Within SevenNet-l3i5 (machine-learned potential), the point defect Mn(Cu) in chalcopyrite CuInSe₂ (space group I4̄2d) (1 of 8 replaced) is found to have a substitution energy of -0.01 eV.
A (100)-oriented surface of CoPdNi (space group C2/m) (film thickness 15.9 Å) was studied in r2SCAN+rVV10, where its electron work function equals 4.67 eV.